First-principles data

Formula	Space group	Method	Remark	Energy of mixing ΔE_mix (reference states: Cs₃RbBr₂I₂ and Cs₃KBr₂I₂, both in space group R3̄m) [meV per atom]
Cs₆KRbBr₄I₄	C2/m	r2SCAN+D3(BJ)-ATM	doubtful: it includes the strain energy of another functional's geometry	0.368